rutile GeO$_{2}$
functional: r²SCAN+rVV10, averaged at 300 K
avg. m$_{h}$*: 1.37 m_e